BaInSnH in P3m1, Ge substituting for In, 1 in 9; HSE06; calculated widest gap near the Fermi level 0.232 eV; calculated gap between filled and empty levels 0.000 eV
scheelite-type NaO4Re (101) surface, 9.8 Å film; AM05; ionization potential 7.03 eV
AlTaV in Imma, neutral tantalum-on-vanadium antisite defect (Ta_V), 36-atom cell; r²SCAN+SOC; density of states within about 0.4 eV of the Fermi level 0.739 states/eV per atom
LiNbO3-type O3TiZn, rhenium-for-titanium substitution (Re_Ti), 1 in 8; vdW-DF2 (remark: doubtful: differences from other cells or methods may come from unequal k-meshes, smearings or other settings); largest spin moment on one atom 2.153 μB
CoRhSe4Ti (010) surface in Cm, 3.5 Å film; r2SCAN; mean distance to the nearest neighbour 2.387 Å; distance between the film's outermost nuclei 2.549 Å; shortest distance between two atoms 2.377 Å
Th2S3-type Ti2O3 in Pnma, Hf substituting for Ti (site 2 of 2), 12.5% Hf; HSE06; lattice constant a 7.860 Å; lattice constant b 2.860 Å; lattice constant c 8.140 Å; mean distance from the doped site to its 7 nearest neighbours 2.137 Å; change in volume per atom 2.943 %
CoV (10-10) surface in P63/mmc, 12.2 Å film; PBEsol; mean distance to the nearest neighbour 2.364 Å; distance between the film's outermost nuclei 11.02 Å; shortest distance between two atoms 2.185 Å
TaNb2W3 in P4/mmm; optPBE-vdW; density of states within about 0.2 eV of the Fermi level 0.676 states/eV per atom
Sr4Zn in I4/mmm, Li substituting for Zn, 1 in 5; HSE06; density of states within about 0.4 eV of the Fermi level 0.932 states/eV per atom
Ga2InLaPt (100) surface in P4/nmm, 8.8 Å film; PET-MAD-S 1.6 (machine-learned potential); surface energy 1.05 J/m²
Cu2Se2Sr (11-20) surface in P-3m1, 4.1 Å film; HSE06; electron affinity 2.29 eV
CaMg6Zn6 (10-11) surface in P6/mmm, 4.2 Å film; r²SCAN+D3(BJ)-ATM; work function 3.67 eV
BCo6Hf2 in P4/mmm; PBEsol; density of states within about 0.4 eV of the Fermi level 0.906 states/eV per atom; spin polarisation near the Fermi level -37.44 %; largest spin moment on one atom 0.651 μB
AlZr4 (001) surface in I4/m, 6.4 Å film; r²SCAN+rVV10 (remark: doubtful: it includes the strain energy of another functional's geometry); surface energy 1.77 J/m²
N3Na in R-3m, oxygen-for-nitrogen substitution (O_N) (4-fold site), 1 in 39; r2SCAN (remark: doubtful: the cell's symmetry or starting geometry may have kept it from a lower structure); substitution energy 1.09 eV
Ca2PbI6 in P-31m, neutral Ca vacancy, 27-atom cell; mBEEF; largest spin moment on one atom 0.119 μB
ordered CdS0.2Se0.8 in I-4, neutral cadmium vacancy (V_Cd) (next to 1 S and 3 Se), 30-atom cell; r2SCAN; mean outward shift of the defect site's first shell of neighbours -0.135 Å; largest shift of a host atom 0.170 Å
F6MoSr in Fm-3m, oxygen-for-fluorine substitution (O_F), 1 in 24; HISS; net spin moment of the cell 7 μB; largest spin moment on one atom 1.312 μB
As4Fe4Se3Te in P1; HSE06; energy of mixing from FeAsTe and FeAsSe in the P21/c structure 17.74 meV/atom
As2Hg (10-11) surface in P-3m1, 8.4 Å film; HSE06 (remark: doubtful: it includes the strain energy of another functional's geometry); surface energy 0.23 J/m²
AlNi4ZnZr2 (10-10) surface in P-3m1, 3.5 Å film; HSE06; work function 3.56 eV
NiPdSb (110) surface in F-43m, 4.1 Å film; PBEsol; density of states within about 0.2 eV of the Fermi level 0.802 states/eV per atom
CdN2Si (110) surface in I-42d, 13.5 Å film; PBEsol; ionization potential 5.71 eV
AsIn6NP4 in R3; HSE06; calculated widest gap near the Fermi level 0.472 eV; calculated gap between filled and empty levels 0.472 eV
CoPt2 (110) surface in I4/mmm, 5.7 Å film; HSE03; calculated band gap 0.00 eV
NiMo3Al2B4 in Cm; r2SCAN; volume 10.8 Å³ per atom
FeGe2NaO6 (001) surface in C2/c, 7.9 Å film; r²SCAN+rVV10 (remark: not the ground state); electron affinity 6.44 eV
Ca2NCl in P63/mmc, neutral N vacancy, 32-atom cell; r2SCAN; mean outward shift of the defect site's first shell of neighbours 0.111 Å; largest shift of a host atom 0.111 Å
CaAl2Si2 in P63/mmc; LDA; density of states within about 0.4 eV of the Fermi level 0.211 states/eV per atom
CmCl3 (0001) surface in P63/m, 4.1 Å film; PBEsol; ionization potential 7.44 eV
AgFeO2, thin (001)-oriented layer, about 10 Å thick (on the ordered crystal's own axes), with Cu for the outermost Ag; optPBE-vdW; calculated band gap 0.00 eV
Ge3Nb4Ti in I4/mcm; r2SCAN; energy of formation -0.59 eV per atom